Calculations on the initial uptake of Si2Cl6 after the inhibitor butanethiol (100 Pa; a full layer wherever it stays) on Cu(111) (bare) versus SiOCH, represented by methylated amorphous SiO₂ with 2.8 Si–CH₃ and 1.4 OH per nm² (precursor partial pressure 10 Pa) with transition-state theory on r2SCAN+rVV10 (no better than guessing on published processes) (remark: this method missed its lab check on sticking probabilities; first steps on ideal surfaces, not a film's selectivity; one patch of a glass that a learned potential made; the slab may have a lower form; this approach missed its lab check on selectivity) yield a log10 of the uptake rate on Cu(111) over that on SiOCH (250 °C) of -17.3.